First-principles data

Crystal; Symmetry; Functional; Heat capacity per unit mass at constant volume and 298 K [J/(g K)]
SnClF; Pnma; r2SCAN+rVV10; 0.405
YBiO3; Pnma, no. 62; r²SCAN; 0.305
Ba2HOBr; P3m1, no. 156; r2SCAN+rVV10; 0.276
Ba4BiSbO; I4mm; r2SCAN+rVV10; 0.189
Cd4TeSe3; P-43m; r2SCAN+rVV10; 0.237
Rb2Se3; Cmc2_1, no. 36; r2SCAN+rVV10; 0.298
Sr2CoGe2O7; P-421m; r2SCAN+U; 0.471
AgAlSiO4; I-4; r²SCAN; 0.520
Y2MnSe4; Fd-3m, no. 227; r2SCAN+rVV10; 0.305
Ho2HgO4; C2/m, no. 12; r²SCAN; 0.242
raspite-type lead tungstate; -; r²SCAN; 0.255
lithium tetrahydroberyllate; P2_1/c, no. 14; r²SCAN; 3.16
SrMn2F6; C2/m, no. 12; r2SCAN+U; 0.639
ScAlTeO6; P-31c, no. 163; r²SCAN; 0.525
SrCa2O3; P-3m1; r²SCAN; 0.597
K2NiO2; I4/mmm, no. 139; r2SCAN+U; 0.643
Sm(OH)2Cl; Pnma, no. 62; r²SCAN; 0.460
Ag2NiF4; Pbam, no. 55; r2SCAN+U; 0.447
CuGaSiSe4; I-4, no. 82; r²SCAN; 0.337
Mg3Al2Se6; R3, no. 146; r2SCAN+rVV10; 0.414
InCrO4; Cmcm, no. 63; r2SCAN+U; 0.482
CaNiCoF6; P4_2nm, no. 102; r2SCAN+U; 0.709
Ba2ZnO3; C2/c, no. 15; r²SCAN; 0.341
CaLaGaO4; Pnma, no. 62; r²SCAN; 0.451
K6SnBr8; R-3; r2SCAN+rVV10; 0.370
CsPrHgSe3; Cmcm; r2SCAN+rVV10; 0.205
KInP2O7; P21/c; r²SCAN; 0.561
MgGa2GeN4; I-42m, no. 121; r²SCAN; 0.470
Zn2ScSbO6; R3, no. 146; r²SCAN; 0.487
Cu2ZnHfS4; I-42m, no. 121; r²SCAN; 0.364
Sr2TeF2; I4/mmm, no. 139; r²SCAN; 0.343
SrGeSe2; C2/c, no. 15; r2SCAN+rVV10; 0.304